Crystal & Space group & Theory & Result \\
\hline
Ga$_2$InSe$_4$ & No. 111 & r²SCAN+rVV10 & reflectance (450 nm) 24 %; reflectance (550 nm) 15 %; reflectance (633 nm) 9 %; reflectance (650 nm) 9 % \\
F$_4$FeSn & No. 2 & r²SCAN+U & electrons per atom (filled shells, Fe 3d) 6.1; band centre from the valence band top (filled shells, Fe 3d) -3.25 eV; electrons per atom (filled shells, Sn 5s) 1.7; band centre from the valence band top (filled shells, Sn 5s) -4.65 eV; electrons per atom (filled shells, Sn 5p) 0.8; band centre from the valence band top (filled shells, Sn 5p) -5.18 eV \\
Al$_2$CuIr$_2$MnTi$_2$ & No. 115 & r2SCAN meta-GGA & electrons per atom (filled shells, Ti 3d) 2.9; band centre from the Fermi level (filled shells, Ti 3d) -2.60 eV; electrons per atom (filled shells, Mn 3d) 6.1; band centre from the Fermi level (filled shells, Mn 3d) -1.26 eV; electrons per atom (filled shells, Ir 5d) 8.1; band centre from the Fermi level (filled shells, Ir 5d) -3.60 eV \\
Cl$_6$GaNpRb$_2$ & No. 2 & r²SCAN+rVV10 & net moment 0.40 μB/atom \\
Li$_6$O$_6$Pa & No. 166 & r2SCAN meta-GGA & plasma frequency 1.37 eV; rms Fermi velocity 2.14 ×10⁵ m/s; resistivity times mean free path 58.7 ×10⁻¹⁶ Ω m²; lowest plasma frequency 1.26 eV; highest plasma frequency 1.56 eV; resistivity times mean free path along best axis 46.4 ×10⁻¹⁶ Ω m² \\
NpAm6O12 & R-3 & r2SCAN meta-GGA & electron mass (in the ab plane) 2.9 m_e; electron mass (along c) 2.9 m_e \\
Fr2RbAsCl6 & Fm-3m & r²SCAN+rVV10 & highest NQR line (Cl) 12.0 MHz \\
BaLa$_2$Ru & No. 59 & r2SCAN meta-GGA & mean Bader charge (Ba) 0.41 e; mean Bader charge (La) 0.72 e; mean Bader charge (Ru) -1.85 e \\